First-principles data

Compound & Symmetry & System & Method & Remark & Result \\
\hline
Ni3B & I-4 & - & SevenNet-0 (machine-learned potential) & - & frequency of the lowest Γ-point optical mode (negative values denote imaginary frequencies) 74.19 cm^-1 \\
SrIn5(10-10) surface & P6/mmm & t_film = 9.0 Å & hybrid DFT (HSE06) & - & vacuum work function 3.80 eV \\
CV2 & P-3m1 & - & rev-vdW-DF2 & - & density of states within about 0.4 eV of the Fermi energy 0.655 states/eV per atom \\
Ti2CrCN2 & I4mm & - & OFR2 & not the ground state; doubtful: it includes the strain energy of another functional's geometry & ΔH_f -1.28 eV atom⁻¹ \\
Cs2HgF4 & I4/mmm & (001) surface, 14.2 Å film & WC & - & VBM depth below vacuum 4.84 eV \\
wurtzite-stannite Cu2HgSiS4 & - & C_S (site 3 of 3), doped with 12.5% carbon & evGW0@r²SCAN & - & calculated largest energy gap near the Fermi level 0.954 eV; calculated energy gap between occupied and unoccupied states 0.954 eV \\
LaPt2Zn2 & P4/mmm & neutral Zn_i, supercell of 30 atoms & HSEsol & - & density of states within about 0.4 eV of the Fermi energy 0.390 states/eV per atom \\
NbNiSi & P4/nmm & - & DFT (r2SCAN) & - & a 3.551 Å; c-axis lattice parameter 6.412 Å \\
Zr5C2N3 & I4/mmm & - & SOGGA & doubtful: it includes the strain energy of another functional's geometry & ΔH_f -1.56 eV atom⁻¹ \\
SrCaU2O8 & P2/m & - & HISS+SOC & - & calculated bandgap energy 4.17 eV \\
Mn4GaGe & Cmcm & - & optPBE-vdW & - & density of states within about 0.4 eV of the Fermi energy 1.095 states/eV per atom; spin polarization around the Fermi energy -25.61 %; maximum local spin moment 3.225 Bohr magnetons \\
Li2UN2 & P-3m1 & C_N, 1-in-18 replacement & PBEsol+SOC & doubtful & density of states within about 0.4 eV of the Fermi energy 0.818 states/eV per atom; net spin magnetisation per cell 10.24 Bohr magnetons; maximum local spin moment 1.142 Bohr magnetons; largest single-atom μ_orb (magnitude) 1.377 Bohr magnetons \\
RbAlS2 & C2/c & - & WC & - & photon energy at which the absorption coefficient reaches 10 μm⁻¹ 4.358 eV; reflectance at 589 nm 12.26 %; refractive index at 589 nm 2.077; optical constant k at λ = 589 nm 0.000; refractive index at 193 nm 2.457; optical constant k at λ = 193 nm 1.451 \\
GaAl2B2N5(010) surface & Imm2 & t_film = 14.3 Å & hybrid DFT (HSE06) & - & electron affinity 1.64 eV \\
Mg3Zn2In(110) surface & P4/mmm & t_film = 9.2 Å & MS-B86bl & doubtful & density of states within about 0.2 eV of the Fermi energy 0.472 states/eV per atom \\
Na2Li2NpO5(010) surface & Cm & t_film = 6.7 Å & DFT (PBEsol) & - & maximum local spin moment 0.920 Bohr magnetons \\